Compound  Space group  Case  Functional  Remark  E$_{form}$ [eV]
strontium aluminum niobate  I4/m  neutral O-site vacancy (site 2 of 2), pure-element reservoirs, 40-atom supercell  rMS-RPBEl  doubtful: it includes the strain energy of another functional's geometry  6.11
C3S  P6$_3$mc  neutral Ca-site vacancy, pure-element reservoirs, 36-atom supercell  r²SCAN+D3(BJ)-ATM  -  8.05
Zr3Ge2  P4/mbm  neutral Zr vacancy (4-fold site), 30-atom cell, Zr-rich  DFT-PBEsol  -  3.19
mercury(II) selenide  Pnma  neutral Se on the Hg site, in the mercury-rich limit, using a cell of 32 atoms  PET-OMat-S+D3(BJ) (machine-learned potential)  -  1.06
Cu4Te2S  P21/m  neutral N interstitial, 28-atom cell, from the pure elements  DFT-PBEsol  -  1.93
ScHfIrPd  F$\bar{4}$3m  neutral Hf on the Ir site, pure-element reservoirs, 32-atom supercell  DFT-r2SCAN  -  3.79
Ti$_3$CuZn$_2$  P4/mmm  neutral Cu on the Zn site, pure-element reservoirs, 24-atom supercell  DFT-HSE06  doubtful: it includes the strain energy of another functional's geometry  0.48
Cd$_6$S$_2$SeTe$_3$  P3m1  neutral S-site vacancy (site 2 of 2), pure-element reservoirs, 36-atom supercell  r²SCAN+D3(BJ)  -  3.13
CaAu2  Imma  neutral Ca vacancy, 24-atom cell, Ca-rich  DFT-HSE06  doubtful: it includes the strain energy of another functional's geometry  3.12
CaCuO$_2$  Cmmm  neutral Cu-site vacancy (4-fold site), pure-element reservoirs, 32-atom supercell  r²SCAN+D4  -  -0.01
Pt$_3$Ni$_5$Ge$_5$Si$_3$  Cm  neutral Ge-site vacancy (site 2 of 4), pure-element reservoirs, 32-atom supercell  N12  doubtful: it includes the strain energy of another functional's geometry  2.21
Mo$_5$Cr$_3$N$_8$  Pmm2  neutral B interstitial defect, pure-element reservoirs, 32-atom supercell  DFT-PBEsol  doubtful: the cells may be in different spin or electronic states, so their differences needn't come from the stated change  3.82
ZnPbTi4N2  P-6m2  neutral N vacancy, 32-atom cell, from the pure elements  PET-MAD-S 1.6 (machine-learned potential)  doubtful: it includes the strain energy of another functional's geometry  4.82
CaCu$_2$Zn$_3$  P6/mmm  neutral Zn-site vacancy, pure-element reservoirs, 36-atom supercell  PET-OMat-S (machine-learned potential)  -  1.05
TiNbAl$_2$  P4/mmm  neutral Nb-site vacancy, pure-element reservoirs, 32-atom supercell  MS0  doubtful: it includes the strain energy of another functional's geometry  1.71
triclinic Re<sub>2</sub>SeTe<sub>3</sub>  P-1  neutral Te self-interstitial, 36-atom cell, from the pure elements  r²SCAN+rVV10  -  2.89
CaRu$_2$O$_6$  P$\bar{3}$1m  neutral O-site vacancy, pure-element reservoirs, 27-atom supercell  r²SCAN+D3(BJ)-ATM  doubtful: the cells may be in different spin or electronic states, so their differences needn't come from the stated change  1.33
ordered Hf$_{0.5}$Zr$_{0.5}$Ta$_2$  F$\bar{4}$3m  neutral Hf on the Zr site, pure-element reservoirs, 24-atom supercell  DFT-r2SCAN  -  0.01
YScGa  P4/nmm  neutral Ga on the Y site, pure-element reservoirs, 24-atom supercell  DFT-PBEsol  -  0.97
NbCo$_2$Cu  Fm$\bar{3}$m  neutral Co on the Nb site, pure-element reservoirs, 32-atom supercell  DFT (LDA)  doubtful: it includes the strain energy of another functional's geometry  2.19
ordered Sn$_{0.5}$Ge$_{0.5}$Si$_2$N$_4$  I$\bar{4}$  neutral Ge on the Si site, pure-element reservoirs, 28-atom supercell  SevenNet-0 (machine-learned potential)  -  2.34
BaIrGaO$_6$  P312  neutral O-site vacancy, pure-element reservoirs, 27-atom supercell  DFT-r2SCAN  -  0.92
Y3RuAl3Sn2  P31m  neutral Ru-on-Al antisite, 27-atom cell, from the pure elements  PET-OMAD-S (machine-learned potential)  -  1.21
Ta5NbRu6  C2/m  neutral Ta vacancy (site 1 of 3), 24-atom cell, from the pure elements  DFT-r2SCAN  -  3.34